| formula | space group | system | theory | remark | result |
|---|---|---|---|---|---|
| ScNb4C4N | P3m1 | - | r²SCAN | - | net magnetic moment μ 0.00 Bohr magnetons per atom |
| SrZnOTe | #160 | carriers: holes | a thermal average over PBEsol's bands (fitted to HSE06's, with spin-orbit coupling) | - | HSE06 hole conductivity mass m*_cond 0.343 m_e |
| Cd4TeS3 | #115 | - | r²SCAN | - | formation enthalpy -0.72 eV per atom |
| BaMn2VO4(AsO4) | R3 | - | r²SCAN+U | - | modulus of elasticity in shear 38 GPa; E 95 GPa |
| ThPa2Te3 | #63 | - | vdW-DF-cx | the magnetic order is undecided | net magnetic moment μ 0.24 Bohr magnetons per atom |
| Mg3WO6 | #14 | - | r²SCAN+U, harmonic | - | lowest optical phonon frequency at Γ from r2SCAN+U (negative if imaginary) -66 cm⁻¹; r2SCAN+U maximum zone-center phonon frequency without the nonanalytic correction 835 cm⁻¹; min ωph(q) over cell-doubling q (r2SCAN+U, < 0 if imaginary) 34 cm⁻¹; largest imaginary phonon frequency (r2SCAN+U, reported as negative, 0 if none) -66 cm⁻¹; highest lattice vibrational frequency from r2SCAN with a Hubbard U correction 852 cm⁻¹ |
| AgZn7Al4 | #164 | (01-13) slab | r²SCAN | - | surface energy γ 0.76 J/m^2 |
| Ni3O4 | #65 | - | Boltzmann equation in r²SCAN+U | - | off-diagonal share of the phonon thermal conductivity at 300 K in an r2SCAN+U BTE calculation 1.06 %; average frequency-normalised phonon broadening at 300 K from r2SCAN+U Boltzmann transport calculations 1.07 % |
| MgCd2Sb2 | #137 | temperature: 300 | r²SCAN+rVV10 | - | lattice thermal conductivity along the most conductive direction at 300 K (BTE, r2SCAN) 0.66 W/m·K; lattice contribution to the thermal conductivity at 300 K (directional average, single isotope per element, r2SCAN + BTE) 0.59 W/m·K; four-phonon (4ph) share of scattering among the phonons responsible for heat transport at 300 K from the Peierls–Boltzmann equation in r2SCAN 25.7 %; phonon MFP at 50% of cumulative κL at 300 K from the Boltzmann transport equation with r2SCAN 4.6 nm; r2SCAN phonon thermal conductivity in the a direction at 300 K from Boltzmann transport theory 0.66 W/m·K; BTE-calculated b-direction phonon thermal conductivity κph at 300 K in r2SCAN 0.66 W/m·K |
| Lu3BiMo2O12 | #3 | (1 1 -1) slab | r²SCAN+U | - | surface energy γ 0.87 J/m^2 |
| Hf2Pt2InSb | #122 | - | r²SCAN with the gap of HSE06, with independent particles | - | 365 nm k value of the film 2.88; optical constant n of the film at a wavelength of 365 nm 3.80 |
| Tl2SrTiS4 | #18 | - | r²SCAN+rVV10 | - | V/N 26.6 Å³/atom |
| NbAlB4 | #191 | - | GGA-PBEsol | - | net magnetic moment μ 0.00 Bohr magnetons per atom |
| MnCoSi3 | #60 | (1 1 1) slab, no spin | r²SCAN | - | surface energy γ 2.21 J/m^2 |
| orthorhombic gadolinium orthoferrite | - | - | a symmetry test for piezoelectricity | - | max. k_t² 0.0 %; d33,max 0.0 pC/N; unsigned longitudinal piezoelectric modulus d in the c direction 0.0 pC/N; e33,max 0.00 C/m²; maximum effective transverse piezoelectric coefficient e31,f 0.00 C/m²; largest g33 over all crystal orientations 0.0 mV m/N |
| KTmO2 | #166 | wavelength: 213, thickness: 1200, diameter: 40, bias: 3, gap: HSE06, bands: semilocal, hole mobility: 2.5 | AMSET (on r²SCAN's bands) | with an input set by hand | μn (photodiode) 36.4 cm2/V·s |
| SnSb2Te4 | #186 | - | HSE | - | computed E_gap 0.53 eV |
| Ba2BeTe3 | #62 | - | r²SCAN | - | modulus of elasticity in shear 17 GPa; E 43 GPa |
| Y4Sn2Se5 | #71 | - | r²SCAN | - | V/N 27.1 Å³/atom |
| ScAl5C4O | R3m | - | r²SCAN+rVV10 | - | modulus of elasticity in shear 121 GPa; E 294 GPa |
| Sc4ZrP5 | P63/mmc | - | GGA-PBEsol | - | density 3.92 g/cm3; E_hull (compound itself excluded from the hull) 32 meV/atom; DOS at the Fermi level 0.31 per eV per atom |
| Nd3ScBi5 | #193 | - | r²SCAN+rVV10 | - | modulus of elasticity in shear 30 GPa; E 77 GPa |
| Lu3Ga2Al3O12 | Ia-3d | - | r²SCAN | - | density 7.17 g/cm3; E_hull (compound itself excluded from the hull) 16 meV/atom; cohesive energy of the solid 6.41 eV per atom |
| zinc thioaluminate (ZnAl2S4) | #82 | - | r²SCAN | - | formation enthalpy -1.20 eV per atom |
| Li3MgGe5 | #38 | - | r²SCAN | - | spectral width of the hyperbolic region 0.00 eV; C* (CIE L*C*h) 3; CIELAB lightness 93; a* value 0.00; b* value 3; minimum principal-axis plasma energy ħω_p,min 3.31 eV |
| AlNbO3 | P-6m2 | - | r²SCAN, Reuss's bound at 300 K | - | bulk modulus (Reuss bound) at 300 K calculated with r²SCAN 240.4 GPa |
| ZnGaAl2 | #166 | - | r²SCAN+rVV10 | - | V/N 15.9 Å³/atom |
| TiNi6Be2Ga3 | #99 | - | r²SCAN | - | V/N 11.1 Å³/atom |
| InMoO3 | #161 | temperature: 300 | r²SCAN+U | - | Γ_4ph/Γ_total of heat-carrying phonons at 300 K (r2SCAN+U, BTE) 3.5 %; r2SCAN+U BTE phonon MFP at 50% thermal conductivity accumulation at 300 K 134.2 nm |
| C14H3F4 | #174 | - | r²SCAN, from the optical spectrum | - | free-carrier plasma energy 3.27 eV |
| HfNb4N | P4/nmm | - | r²SCAN | - | bulk modulus B0 193 GPa |
| RbTiO(NO3)3 | #4 | - | r²SCAN+rVV10 | - | modulus of elasticity in shear 10 GPa; E 24 GPa |